BiPd5Se2 [I4/mmm], (001) slab by r²SCAN -> adsorption energy of OH by r2SCAN 1.72 eV, adsorption energy of OOH by r2SCAN 4.92 eV, adsorption energy of OH less that of OOH by r2SCAN -3.198 eV
LaPt3As [P4/nmm], (201) surface by r²SCAN -> adsorption energy of OH by r2SCAN -0.73 eV, adsorption energy of OOH by r2SCAN 2.56 eV, adsorption energy of OH less that of OOH by r2SCAN -3.291 eV
Pt3O4 (platinum(II,IV) oxide) [Pm-3n], (100) slab by r²SCAN -> adsorption energy of OH by r2SCAN 0.54 eV, adsorption energy of OOH by r2SCAN 4.04 eV, adsorption energy of OH less that of OOH by r2SCAN -3.496 eV
Zn2Ni [P4/mmm], (100) slab by r²SCAN -> adsorption energy of OH by r2SCAN -1.01 eV, adsorption energy of Cl by r2SCAN -1.73 eV, adsorption energy of Cl less that of OH by r2SCAN -0.724 eV
Sc4SbS3 [R-3m], (01-18) slab, slab: large by r²SCAN -> adsorption energy of OH by r2SCAN -1.63 eV, adsorption energy of OOH by r2SCAN 1.89 eV, adsorption energy of OH less that of OOH by r2SCAN -3.52 eV